Calculated properties

An ordered monolayer of the thiol C7H8S (R-SH → RS* + ½ H2, R = benzyl) on pristine (111) facet of Cu was studied in BEEF-vdW on rev-vdW-DF2 geometries (remark: not checked against measurements; without the metal adatoms that real thiolates bind; a small difference, which magnifies errors), where its reaction energy per additional molecule as coverage goes from 3.64 to 4.55 nm⁻² (negative if favourable) equals -1.4 eV and its reaction energy per additional molecule as coverage goes from 4.55 to 5.21 nm⁻² (negative if favourable) equals 2.8 eV.
Within rev-vdW-DF2//r2SCAN+rVV10, an inhibitor layer of CF3COOH (bound by CF3COOH + OH* → C2O2F3* + H2O) on OH-terminated amorphous Al2O3 (7.2 OH nm⁻²) (supercell area of 1.11 nm²) (remark: r2SCAN+rVV10 missed its lab check on layers' densities and losses; one patch of a glass that a learned potential made; the slab has a lower form) is found to have a differential reaction energy per molecule between coverages of 0 and 0.9 nm⁻² of -0.84 eV, a differential reaction energy per molecule between coverages of 0.9 and 1.8 nm⁻² of -0.84 eV, a differential reaction energy per molecule between coverages of 1.8 and 2.7 nm⁻² of -0.31 eV, a differential reaction energy per molecule between coverages of 2.7 and 3.6 nm⁻² of -0.17 eV and a differential reaction energy per molecule between coverages of 3.6 and 4.5 nm⁻² of 0.30 eV.
Within r2SCAN+rVV10 on rev-vdW-DF2 geometries, an ordered monolayer of the carboxylic acid C12H24O2 (R-COOH → RCOO* + H*, R = undecyl, H* on a surface anion) on adsorbate-free anatase TiO2(101) (remark: not checked against measurements; a small difference, which magnifies errors) is found to have a reaction energy per additional molecule as coverage goes from 2.58 to 3.45 nm⁻² (negative if favourable) of -2.2 eV and a reaction energy per additional molecule as coverage goes from 3.45 to 5.17 nm⁻² (negative if favourable) of -2.2 eV.
An inhibitor layer of trimethoxy(propyl)silane (bound by Si(nPr)(OMe)3 → SiC5H13O2* + CH3O*) on amorphous MoO3 with 4.1 OH/nm² (model of the native oxide on Mo) (supercell area of 1.46 nm²) was studied in ωB97M-V//r2SCAN+rVV10 (remark: r2SCAN+rVV10 missed its lab check on layers' densities and losses; one patch of a glass that a learned potential made; the reference surface relaxed to a lower form), where its differential reaction energy per molecule between coverages of 0 and 0.7 nm⁻² equals -0.96 eV.
An ordered monolayer of the thiol C12H23F3S (R-SH → RS* + H*, R = 12,12,12-trifluorododecyl, H* on a surface anion) on unmodified WO3(001) in the monoclinic phase was studied in rev-vdW-DF2 (remark: not checked against measurements; a small difference, which magnifies errors; at one density or more, protons moved, so the layer isn't quite the equation's product), where its reaction energy per additional molecule as coverage goes from 1.84 to 3.69 nm⁻² (negative if favourable) equals -1.9 eV.
An inhibitor layer of aniline (bound by aniline + OH* → C6H6N* + H2O) on hydroxyl-covered hexagonal La2O3(0001) (OH coverage 10.0 nm⁻²) (supercell area of 1.20 nm²) was studied in ωB97M-V//r2SCAN+rVV10 (remark: r2SCAN+rVV10 missed its lab check on layers' densities and losses; sensitive to the site; the slab has a lower form), where its differential reaction energy per molecule between coverages of 0 and 0.8 nm⁻² equals 0.16 eV, its differential reaction energy per molecule between coverages of 0.8 and 1.7 nm⁻² equals 0.27 eV and its differential reaction energy per molecule between coverages of 1.7 and 2.5 nm⁻² equals 0.28 eV.
An ordered monolayer of the phosphonic acid C12H27O3P (R-PO(OH)2 → RPO3* + H2, R = dodecyl) on pristine (110) facet of W was studied in optB88-vdW on rev-vdW-DF2 geometries (remark: not checked against measurements; a small difference, which magnifies errors), where its reaction energy per additional molecule as coverage goes from 3.54 to 4.04 nm⁻² (negative if favourable) equals -5.3 eV and its reaction energy per additional molecule as coverage goes from 4.04 to 4.72 nm⁻² (negative if favourable) equals -5.2 eV.
An inhibitor layer of (dimethylamino)trimethylsilane (bound by SiMe3(NMe2) + H* → SiC3H9* + C2H7N) on OH-terminated amorphous SiO2 (4.1 OH nm⁻²) (supercell area of 1.45 nm²) was studied in r2SCAN+rVV10 (remark: this method missed its lab check on layers' densities and losses; one patch of a glass that a learned potential made; the slab has a lower form), where its differential reaction energy per molecule between coverages of 0 and 0.7 nm⁻² equals -1.06 eV, its differential reaction energy per molecule between coverages of 0.7 and 1.4 nm⁻² equals -1.03 eV, its differential reaction energy per molecule between coverages of 1.4 and 2.1 nm⁻² equals -0.81 eV, its differential reaction energy per molecule between coverages of 2.1 and 2.8 nm⁻² equals -0.66 eV and its differential reaction energy per molecule between coverages of 2.8 and 3.4 nm⁻² equals -0.21 eV.
Within HSE06-D3(BJ)//r2SCAN+rVV10, an inhibitor layer of butylphosphonic acid (bound by BuPO3H2 + OH* → PC4H10O3* + H2O) on Cu2O(100) with 5.6 bridging OH/nm² (model of native copper oxide) (supercell area of 1.43 nm²) (remark: r2SCAN+rVV10 missed its lab check on layers' densities and losses) is found to have a differential reaction energy per molecule between coverages of 0 and 0.7 nm⁻² of -1.17 eV, a differential reaction energy per molecule between coverages of 0.7 and 1.4 nm⁻² of -1.74 eV, a differential reaction energy per molecule between coverages of 1.4 and 2.1 nm⁻² of -1.30 eV, a differential reaction energy per molecule between coverages of 2.1 and 2.8 nm⁻² of -1.61 eV, a differential reaction energy per molecule between coverages of 2.8 and 3.5 nm⁻² of -1.56 eV and a differential reaction energy per molecule between coverages of 3.5 and 4.2 nm⁻² of -1.56 eV.
Within HSE06-D3(BJ)//r2SCAN+rVV10, an inhibitor layer of benzaldehyde (bound by benzaldehyde → benzaldehyde*) on OH-terminated amorphous HfO2 (6.7 OH nm⁻²) (supercell area of 1.19 nm²) (remark: r2SCAN+rVV10 missed its lab check on layers' densities and losses; one more molecule would fit; one patch of a glass that a learned potential made; this layer may not form) is found to have a differential reaction energy per molecule between coverages of 0 and 0.8 nm⁻² of -1.44 eV and a differential reaction energy per molecule between coverages of 0.8 and 1.7 nm⁻² of -0.80 eV.
An ordered monolayer of the phosphonic acid C4H11O3P (R-PO(OH)2 → RPO3H* + ½ H2, R = butyl) on pristine (111) facet of Ag was studied in rev-vdW-DF2 (remark: not checked against measurements; a small difference, which magnifies errors), where its reaction energy per additional molecule as coverage goes from 3.47 to 3.97 nm⁻² (negative if favourable) equals -1.8 eV and its reaction energy per additional molecule as coverage goes from 3.97 to 4.63 nm⁻² (negative if favourable) equals -0.7 eV.
An ordered monolayer of the thiol C10H5F17S (R-SH → RS* + ½ H2, R = 1H,1H,2H,2H-perfluorodecyl) on pristine (0001) facet of Ru was studied in r2SCAN+rVV10 on rev-vdW-DF2 geometries (remark: not checked against measurements; a small difference, which magnifies errors), where its reaction energy per additional molecule as coverage goes from 2.27 to 2.65 nm⁻² (negative if favourable) equals -3.4 eV and its reaction energy per additional molecule as coverage goes from 2.65 to 3.17 nm⁻² (negative if favourable) equals -3.1 eV.
Within r2SCAN+rVV10 on rev-vdW-DF2 geometries, an ordered monolayer of the thiol C12H10S (R-SH → RS* + ½ H2, R = biphenyl-4-yl) on pristine (111) facet of Pt (remark: not checked against measurements; a small difference, which magnifies errors) is found to have a reaction energy per additional molecule as coverage goes from 3.75 to 4.28 nm⁻² (negative if favourable) of -1.1 eV and a reaction energy per additional molecule as coverage goes from 4.28 to 5.00 nm⁻² (negative if favourable) of -0.1 eV.
Within RPBE//r2SCAN+rVV10, an inhibitor layer of CF3COOH (bound by CF3COOH → C2O2F3* + ½ H2) on clean (100)-oriented TiN surface (supercell area of 1.78 nm²) (remark: r2SCAN+rVV10 missed its lab check on layers' densities and losses) is found to have a differential reaction energy per molecule between coverages of 3.9 and 4.5 nm⁻² of -1.14 eV, a differential reaction energy per molecule between coverages of 4.5 and 5 nm⁻² of -0.81 eV, a differential reaction energy per molecule between coverages of 5 and 5.6 nm⁻² of 0.20 eV and a differential reaction energy per molecule between coverages of 5.6 and 6.2 nm⁻² of 4.54 eV.
Within optB88-vdW on rev-vdW-DF2 geometries, an ordered monolayer of the phosphonic acid C11H25O4P (R-PO(OH)2 → RPO3H* + ½ H2, R = 11-hydroxyundecyl) on pristine (110) facet of Mo (remark: not checked against measurements; a small difference, which magnifies errors) is found to have a reaction energy per additional molecule as coverage goes from 3.58 to 4.09 nm⁻² (negative if favourable) of -5.4 eV and a reaction energy per additional molecule as coverage goes from 4.09 to 4.77 nm⁻² (negative if favourable) of -5.0 eV.
Within ωB97M-V//r2SCAN+rVV10, an inhibitor layer of butylphosphonic acid (bound by BuPO3H2 + H* → PC4H10O3* + H2) on Si(100) (2×1) reconstructed surface with every dimer atom capped by one H (supercell area of 1.18 nm²) (remark: r2SCAN+rVV10 missed its lab check on layers' densities and losses; this layer may not form) is found to have a differential reaction energy per molecule between coverages of 0 and 0.8 nm⁻² of -1.27 eV, a differential reaction energy per molecule between coverages of 0.8 and 1.7 nm⁻² of -1.70 eV, a differential reaction energy per molecule between coverages of 1.7 and 2.5 nm⁻² of -1.64 eV, a differential reaction energy per molecule between coverages of 2.5 and 3.4 nm⁻² of -1.54 eV, a differential reaction energy per molecule between coverages of 3.4 and 4.2 nm⁻² of -1.90 eV and a differential reaction energy per molecule between coverages of 4.2 and 5.1 nm⁻² of -1.26 eV.